DFT results

Formula, Space group, Functional, Result
Ni4 Sc1 Sn6, "I-42m, no. 121", r²SCAN, states at the Fermi level per eV per atom of its element (Sc 3d) 0.94; states at the Fermi level per eV per atom of its element (Ni 3d) 0.46; states at the Fermi level per eV per atom of its element (Sn 5s) 0.10; states at the Fermi level per eV per atom of its element (Sn 5p) 0.29
Ni3RhGe4, Pm, r²SCAN, states at the Fermi level per eV per atom of its element (Ni 3d) 0.31; states at the Fermi level per eV per atom of its element (Rh 4d) 0.32; states at the Fermi level per eV per atom of its element (Ge 4s) 0.046; states at the Fermi level per eV per atom of its element (Ge 4p) 0.17